Si(OH)3-Si(SiH3)(GeH3)2 + H2O2 reaction in water (Si-Si bond oxidation, SiGe cluster model), 3 additional explicit water molecules, 1 M etchant, stepwise oxidation by ωB97M-V/C-PCM//B3LYP-D4 (remark: this method missed its lab check) -> Gibbs energy of activation at 25 °C taken as the largest increase from the reactants or any preceding minimum 100.2 kJ/mol, log10 of the per-bond transition state theory rate in s⁻¹ at 25 °C in 1 M etchant -4.8
the aqueous cleavage of the Ge-H bond of GeH2(SiH3)-H (a cluster model of SiGe) by water (helped by H3PO4), 3 further explicit waters, etchant at 1 mol/L, direct path with no adduct by ωB97M-V/C-PCM//B3LYP-D4 (remark: this method missed its lab check; ωB97M-V's barriers for Ge and SiGe are far above those from measured etch rates) -> Gibbs energy of activation at 25 °C taken as the largest increase from the reactants or any preceding minimum 168.4 kJ/mol, log10 of the per-bond transition state theory rate in s⁻¹ at 25 °C in 1 M etchant -16.7
reaction in which H2O2 oxidizes the Si-Si bond of the silicon model cluster Si(SiH3)F2-SiH3 in water, 1 further explicit water, etchant at 1 mol/L, multistep oxidation by DLPNO-CCSD(T)/CBS//B3LYP-D4 plus ωB97M-V/SMD solvation (remark: this method missed its lab check) -> Gibbs energy of activation at 25 °C taken as the largest increase from the reactants or any preceding minimum 111.4 kJ/mol, log10 of the per-bond transition state theory rate in s⁻¹ at 25 °C in 1 M etchant -6.7
the aqueous cleavage of the Zr-O bond of Zr(OH)3-OZr(OH)3 (a cluster model of ZrO2) by HF, no further explicit waters, etchant at 1 mol/L, a path on which the metal first binds the new group by ωB97M-V/SMD//B3LYP-D4 (remark: this method missed its lab check; the metal has fewer neighbors than in many solids, so may react far more easily than its film; the metal may hold too few waters; ωB97M-V's barriers on metals are below measured ones; forms with a further bridge, which can be much lower, were left out) -> Gibbs energy of activation at 25 °C taken as the largest increase from the reactants or any preceding minimum 64.6 kJ/mol, log10 of the per-bond transition state theory rate in s⁻¹ at 25 °C in 1 M etchant 1.5
rupture of the In-N linkage in the In(OH)F(H2O)-NHIn(OH)2(H2O) cluster (a model of InN) by H2O2 with its O-O bond intact, in water, with 3 extra explicit water molecules and 1 M etchant, route where the new group first attaches to the metal by ωB97M-V/SMD//B3LYP-D4 (remark: this method missed its lab check; the metal has fewer neighbors than in many solids, so may react far more easily than its film; the metal may hold too few waters; ωB97M-V's barriers on metals are below measured ones; forms with a further bridge, which can be much lower, were left out) -> Gibbs free energy of activation ΔG‡ at 25 °C for the greatest climb from the reactants or any previously reached minimum (whether or not on the path) 69.7 kJ/mol, log10 of the per-bond transition state theory rate in s⁻¹ at 25 °C in 1 M etchant 0.6
H2SO4 attack on a Ga(OH)2(H2O)-OGa(OH)2(H2O) cluster representing Ga2O3 with Ga–O bond rupture in aqueous medium, 3 more waters included explicitly, 1 mol dm⁻³ etchant with its components already associated, metal first takes up the new ligand by r2SCAN-D4/SMD//B3LYP-D4 (remark: this method missed its lab check; the metal has fewer neighbors than in many solids, so may react far more easily than its film; the metal may hold too few waters; ωB97M-V's barriers on metals are below measured ones; forms with a further bridge, which can be much lower, were left out) -> Gibbs energy of activation at 25 °C taken as the largest increase from the reactants or any preceding minimum 51.7 kJ/mol, log10 of the Eyring rate constant per bond (s⁻¹) at 25 °C and 1 M preassociated etchant 3.7
aqueous cleavage of the Ge-Ge bond of Ge(OGeH3)3-GeH3 (a cluster model of germanium under its native oxide) by HF, 3 additional explicit water molecules, 1 M etchant, associative mechanism by LC-ωPBE-D3(BJ)/SMD//B3LYP-D4 (remark: this method missed its lab check; ωB97M-V's barriers for Ge and SiGe are far above those from measured etch rates) -> Gibbs energy of activation at 25 °C taken as the largest increase from the reactants or any preceding minimum 171.1 kJ/mol, log10 of the per-bond transition state theory rate in s⁻¹ at 25 °C in 1 M etchant -17.2
Si–C bond cleavage by aqueous F⁻ in the low-k organosilicate cluster model Si(CH3)(OH)2-CH3, microsolvated with 3 more H2O, 1 mol/L etchant, alternative to the lowest pathway located, D mechanism by LC-ωPBE-D3(BJ)/SMD//B3LYP-D4 (remark: this method missed its lab check; rough, as a constrained structure stands in for a saddle) -> Gibbs energy of activation at 25 °C taken as the largest increase from the reactants or any preceding minimum 209.1 kJ/mol